In2Ge2O7 in Fd-3m, Pb substituting for In, 1 in 8 / PBE (remark: doubtful) / net magnetic moment of the simulation cell (spin only) 0.106 μB / largest single-site spin moment (m_max) 0.027 μB
Al2GaN4Sc in Pm, Mg dopant on a Sc site (MgSc), +3% in-plane biaxial strain, (010)-oriented (hexagonal parent {11-20}), doping level 1 in 4 / revPBE / net magnetic moment of the simulation cell (spin only) 0.993 μB / largest single-site spin moment (m_max) 0.232 μB
GaLaO6Sc2 in R3, neutral vacancy on the Sc sublattice (VSc) (site 1 of 2), 40-atom supercell / r2SCAN / net magnetic moment of the simulation cell (spin only) 3 μB / largest single-site spin moment (m_max) 0.393 μB
AlGaO6Sc2 in R3, Ti dopant on a Sc site (TiSc) (site 2 of 2), 1 in every 8 substituted / PBEsol / net magnetic moment of the simulation cell (spin only) 1 μB / largest single-site spin moment (m_max) 0.804 μB
BO4Sb in I-4, neutral interstitial Li atom (Li_i), 24-atom supercell / r2SCAN+D4 / net magnetic moment of the simulation cell (spin only) 1 μB / largest single-site spin moment (m_max) 0.232 μB
ordered Cd0.5Zn0.5O in Cm, neutral vacancy on the Zn sublattice (VZn), biaxial ε_∥ = +3%, (10-10) plane in the ordered lattice's basis, cell size 36 atoms / r2SCAN / net magnetic moment of the simulation cell (spin only) 1.926 μB / largest single-site spin moment (m_max) 0.291 μB
AsCd2PSe6, neutral vacancy on the Cd sublattice (VCd) (site 2 of 2) in a sheet, 30-atom supercell / LDA (remark: doubtful) / net magnetic moment of the simulation cell (spin only) 0.001 μB
high-temperature tetragonal NbO5P, neutral vacancy on the P sublattice (VP), 28-atom supercell / PBE / net magnetic moment of the simulation cell (spin only) 5 μB / largest single-site spin moment (m_max) 0.916 μB
TaNbV2O10 in Pm, N substituting for O (site 10 of 10), 10% N / rev-vdW-DF2 / net magnetic moment of the simulation cell (spin only) 0.944 μB / largest single-site spin moment (m_max) 0.481 μB
MoSe6Te2W3 in P3m1, Cl dopant on a Te site (ClTe) (site 2 of 2), 1 in every 8 substituted / PBE+D3(BJ) (remark: doubtful) / net magnetic moment of the simulation cell (spin only) 0.100 μB / largest single-site spin moment (m_max) 0.017 μB
Li3O4V in Pmn21, neutral vacancy on the Li sublattice (v_Li) (site 1 of 2), 32-atom supercell / PBEsol / net magnetic moment of the simulation cell (spin only) 0.998 μB / largest single-site spin moment (m_max) 0.152 μB
AgAsK2 in Cmcm, Sn dopant on an As site (SnAs), doped with 12.5% tin / r2SCAN / net magnetic moment of the simulation cell (spin only) 1 μB / largest single-site spin moment (m_max) 0.254 μB
MnS in R-3m, neutral vacancy on the S sublattice (VS), 28-atom supercell / r2SCAN / net magnetic moment of the simulation cell (spin only) 0.000 μB / largest single-site spin moment (m_max) 4.187 μB
perovskite F3KNi in Pm-3m, neutral vacancy on the F sublattice (VF), 40-atom supercell / PBE (remark: doubtful: the cell isn't fully relaxed) / net magnetic moment of the simulation cell (spin only) 1 μB / largest single-site spin moment (m_max) 1.568 μB
tetragonal GeO2, P dopant on an O site (PO), 1 in every 16 substituted / PBE+D3 / net magnetic moment of the simulation cell (spin only) 1 μB / largest single-site spin moment (m_max) 0.943 μB
SrMn2As2 in P-3m1, neutral As vacancy, under -1.6% of biaxial strain in the (0001) plane (on the ordered crystal's own axes), 30-atom cell / PBE / net magnetic moment of the simulation cell (spin only) 0.118 μB / largest single-site spin moment (m_max) 3.719 μB
CPbSiTe, neutral vacancy on the Pb sublattice (VPb) in a sheet, 36-atom supercell / PBEsol (remark: doubtful) / net magnetic moment of the simulation cell (spin only) 0.500 μB / largest single-site spin moment (m_max) 0.065 μB
Ni4TaTi in F-43m, neutral Ni-on-Ta antisite (NiTa), 24-atom supercell / PBE (remark: doubtful) / net magnetic moment of the simulation cell (spin only) 0.001 μB / largest single-site spin moment (m_max) 0.001 μB
CoNbPb in F-43m, Mo dopant on a Nb site (MoNb), 1 in every 8 substituted / PBEsol (remark: doubtful) / net magnetic moment of the simulation cell (spin only) 0.246 μB / largest single-site spin moment (m_max) 0.025 μB
marcasite FeS2 in Pnnm, neutral interstitial H atom (H_i), 24-atom supercell / PBE (remark: doubtful: the moment doesn't fit the electron count, so bands are partly filled on this k-mesh) / net magnetic moment of the simulation cell (spin only) 0.792 μB / largest single-site spin moment (m_max) 0.302 μB
CaZnC2O6 in R-3, B substituting for C, 1 in 8 / PBEsol / net magnetic moment of the simulation cell (spin only) 1 μB / largest single-site spin moment (m_max) 0.126 μB
NaO4Re in I41/a, N dopant on an O site (NO), doped with 12.5% nitrogen / mBJ / net magnetic moment of the simulation cell (spin only) 1 μB / largest single-site spin moment (m_max) 0.572 μB
ordered Ge0.5Si0.5O2 in I-4, Al dopant on a Ge site (AlGe), 1 in every 5 substituted / PBE / net magnetic moment of the simulation cell (spin only) 1 μB / largest single-site spin moment (m_max) 0.137 μB
ordered Si0.5Ge2.5N4 in Pm, neutral vacancy on the N sublattice (VN) (site 8 of 8), 28-atom supercell / PBE+D3 (remark: doubtful) / net magnetic moment of the simulation cell (spin only) 0.497 μB / largest single-site spin moment (m_max) 0.249 μB
3C-CSi in F-43m, neutral vacancy on the C sublattice (VC), 54-atom supercell / PBEsol (remark: doubtful: the moment doesn't fit the electron count, so bands are partly filled on this k-mesh) / net magnetic moment of the simulation cell (spin only) 0.563 μB / largest single-site spin moment (m_max) 0.029 μB
Cs2O12SrV4 in P4/mmm, F dopant on an O site (F_O) (2-fold site), doped with 8.33% fluorine / LAK / net magnetic moment of the simulation cell (spin only) 1 μB / largest single-site spin moment (m_max) 0.440 μB
Mg4TeSe3 in P-43m, As substituting for Se, 1 in 12 / PBEsol / net magnetic moment of the simulation cell (spin only) 0.999 μB / largest single-site spin moment (m_max) 0.256 μB
BiSb3Se3Te3 in Cm, P dopant on a Te site (PTe) (site 3 of 3), 1 in every 9 substituted / r2SCAN+D3(BJ) (remark: doubtful: the moment doesn't fit the electron count, so bands are partly filled on this k-mesh) / net magnetic moment of the simulation cell (spin only) 0.752 μB / largest single-site spin moment (m_max) 0.056 μB
NbO8Si2Y in I-4, B dopant on a Si site (BSi) (site 2 of 2), 1 in every 4 substituted / PBEsol / net magnetic moment of the simulation cell (spin only) 1 μB / largest single-site spin moment (m_max) 0.219 μB
Li2MnN2 in P-3m1, O dopant on a N site (ON), 1 in every 18 substituted / WC / net magnetic moment of the simulation cell (spin only) 26 μB / largest single-site spin moment (m_max) 2.668 μB
CrFeO3 in R-3, Cd dopant on a Fe site (CdFe), 1 in every 8 substituted / PBE / net magnetic moment of the simulation cell (spin only) 12 μB / largest single-site spin moment (m_max) 3.507 μB
ordered Na0.75Li0.25I in P-43m, neutral vacancy on the Li sublattice (VLi), 32-atom supercell / r2SCAN / net magnetic moment of the simulation cell (spin only) 1 μB / largest single-site spin moment (m_max) 0.126 μB